Crystal; Symmetry; Case; Theory; Remark; Result
GaNiV4 (010); Cmmm; 18.6 Å thick film; HSE06; doubtful: it includes the strain energy of another functional's geometry; surface formation energy 3.74 J m-2
CdNa2S4Sn (100); I-4; 12.9 Å thick film; sX-LDA; -; ionisation energy 6.59 eV
Sn2Sb3O10; C2/m; -; r2SCAN; -; mean separation ⟨d⟩ between tin and its 6 closest neighbors 2.108 Å
Fe6PtPdNi2; P4mm; (110) surface, 3.7 Å film; MACE-MPA-0 (machine-learned potential); -; surface formation energy 1.90 J m-2
Se7TaTeZr3; Cm; neutral Te self-interstitial (Te_i), supercell size: 36 atoms; r2SCAN; -; electronic DOS in a window of about ±0.4 eV centered on the Fermi energy 0.263 states/eV per atom
RbCrSe2; R3m; -; mBEEF; -; average volume per atom 25.2 Å³/atom
ScTe; P4/nmm; (110) surface, 11.3 Å film; r2SCAN; -; work function φ 3.47 eV
Ga3NiSi2Y3; P31m; neutral vacant Y site (Va_Y), relative to the pure elements, supercell of 27 atoms; PET-OMat-S (machine-learned potential); -; formation energy 3.16 eV
HfIn7Pt12; P3m1; middle one of the dopant pairs; r2SCAN; doubtful: the reference from which the result counts may be unsound; E_int of the pair (< 0 for attraction) -0.651 eV
Rb2PdO2; Cmc21, orthorhombic; Rb-site K (4-fold site), substitution level 1/12; SCAN; doubtful: it includes the strain energy of another functional's geometry; substitution energy -0.18 eV
Ca2N5W2; C2/m; -; r²SCAN+D3(BJ); -; electronic DOS in a window of about ±0.2 eV centered on the Fermi energy 0.171 states/eV per atom
At3KRb2; P-3m1; neutral vacant K site (Va_K), supercell size: 24 atoms; PBEsol; doubtful: the moment doesn't fit the electron count, so bands are partly filled on this k-mesh; "net spin magnetisation per cell 0.720 μ_B; maximum local spin moment 0.093 μ_B"
Al6AsN2P3; Cm; neutral interstitial Li atom (Li_i), relative to the pure elements, supercell of 36 atoms; PET-MAD-S 1.6 (machine-learned potential); -; formation energy -0.40 eV
Au2NSr4 (001); I4/mmm; 15.7 Å thick film; HSE06; doubtful; electronic DOS in a window of about ±0.2 eV centered on the Fermi energy 0.439 states/eV per atom
P7Ru12Sc2; P-6; Se dopant on a P site (Se_P) (7-fold site), 1 out of 14; r²SCAN+D3(BJ); -; substitution energy 1.81 eV
Ag5Mg4Sn (110); P4/mmm; 4.8 Å thick film; r2SCAN; -; work function φ 3.94 eV
Ag2Pd5; C2/c; -; vdW-DF-cx; -; electronic DOS in a window of about ±0.4 eV centered on the Fermi energy 1.342 states/eV per atom
NbRuAu; Cmcm; (100) surface, 6.1 Å film; HSE06; -; calculated energy band gap 0.00 eV
pilsenite (Bi4Te3); R-3m; Au dopant on a Bi site (Au_Bi) (6-fold site), 1 out of 16; LAK; -; calculated E_LUMO − E_HOMO 0.000 eV
Ag2Au4CdSn2; Cm; -; r²SCAN+SOC; -; calculated energy band gap 0.00 eV
HfNi2Si2; I4/mmm; Bi substituting for Ni, 10% Bi; r2SCAN; -; "lattice parameter along the a axis 3.772 Å; cell length c 9.894 Å; ⟨d⟩ from the doped site to its 4 NNs 2.600 Å; per-atom volume change ΔV/V_0 5.503 %"
Si3Sn (010); Imm2; 6.6 Å slab, dangling bonds saturated with H; r²SCAN+rVV10; -; ionisation energy 4.58 eV
CrF6Ge2; P-1; freestanding sheet, 2-layer stack; r²SCAN+rVV10; -; electron affinity χ 2.49 eV
ZrRhPdAu; Pmmm; Ag substituting for Pd, 1 in 8; r2SCAN; -; electronic DOS in a window of about ±0.4 eV centered on the Fermi energy 0.519 states/eV per atom